DFT results

reaction Rh(EtCp)(chd)* + H* → Rh(chd)* + EtCpH* on Rh(111), EtCpH: 1-ethylcyclopentadiene, chd: 1,3-cyclohexadiene | rev-vdW-DF2 (remark: this method missed its lab check; the path may rise further; only an estimate, as no saddle converged) | activation barrier from the separately adsorbed reactants: 0.71 eV